DFT results

According to HSE06, cadmium substituting for indium (Cd_In) in c-In2O3 (charge +1, spin 1, on the In site with 6 O at a mean 2.19 Å, about C2 symmetry, nucleus: In with 6 O at 2.12 to 2.29 Å, 2.29 Å from the atom with the most spin, mean of 2 alike) (remark: a lower, rearranged state exists; the isotropic part lacks core polarization) has a ¹¹⁵In HFC tensor principal value closest to zero of -28.9 MHz, an A(¹¹⁵In) principal value (second largest in magnitude) of -29.8 MHz and a ¹¹⁵In hyperfine A-tensor eigenvalue with the largest absolute value of -31.8 MHz.